Simulation summary

With DD-r2SCANH with spin-orbit coupling, we obtain for barium lanthanum oxide (BaLa<sub>2</sub>O<sub>4</sub>) in Pnma a calculated band gap of 5.43 eV.